- GaTaO4 (F-43m): MACE-MPA-0+D3(BJ) (machine-learned potential) G_H 15.83 GPa, isotropic Young's modulus in the Voigt–Reuss–Hill (VRH) scheme 44.58 GPa, polycrystalline Poisson's ratio ν (Hill average) 0.408, longitudinal wave speed c_L in a polycrystal 5.463 km/s, polycrystalline transverse sound velocity 2.154 km/s, θ_D^el 246.8 K
- Ga2STe2 (Imm2): r2SCAN meta-GGA G_H 18.68 GPa, isotropic Young's modulus in the Voigt–Reuss–Hill (VRH) scheme 45.24 GPa, polycrystalline Poisson's ratio ν (Hill average) 0.211, longitudinal wave speed c_L in a polycrystal 3.240 km/s, polycrystalline transverse sound velocity 1.961 km/s
- Rh4MnTa3 (I4/mmm): PET-OMat-S (machine-learned potential) G_H 89.88 GPa, isotropic Young's modulus in the Voigt–Reuss–Hill (VRH) scheme 236.1 GPa, C11 325.6 GPa, C12 112.4 GPa, C13 170.1 GPa, C33 356.8 GPa
- Cd7S2Se2Te3 (R3m): PET-OMat-S+D3(BJ) (machine-learned potential) G_H 13.30 GPa, isotropic Young's modulus in the Voigt–Reuss–Hill (VRH) scheme 36.43 GPa, C11 68.52 GPa, C12 35.85 GPa, C13 33.43 GPa, C33 75.20 GPa
- AuScBa2O4 (P4/mmm): MACE-MPA-0 (machine-learned potential) G_H 32.45 GPa, isotropic Young's modulus in the Voigt–Reuss–Hill (VRH) scheme 86.44 GPa, C11 155.4 GPa, C12 48.49 GPa, C13 42.23 GPa, C33 198.0 GPa
- Al8CoZr2 (P4/mmm): EAM (force field) (remark: doubtful: it relaxed to a cell whose proportions differ from the given one's by over 8%) G_H 10.99 GPa, isotropic Young's modulus in the Voigt–Reuss–Hill (VRH) scheme 31.08 GPa, C11 71.80 GPa, C12 64.26 GPa, C13 53.40 GPa, C33 64.65 GPa
- IrBa2O3 (Immm): SevenNet-0 (machine-learned potential) G_H 32.57 GPa, isotropic Young's modulus in the Voigt–Reuss–Hill (VRH) scheme 84.71 GPa, polycrystalline Poisson's ratio ν (Hill average) 0.301, longitudinal wave speed c_L in a polycrystal 3.821 km/s, polycrystalline transverse sound velocity 2.040 km/s, θ_D^el 257.9 K
- LaRh2Si2N (I4/mmm): SevenNet-l3i5 (machine-learned potential) G_H 37.34 GPa, isotropic Young's modulus in the Voigt–Reuss–Hill (VRH) scheme 104.4 GPa, C11 201.6 GPa, C12 143.4 GPa, C13 146.9 GPa, C33 266.7 GPa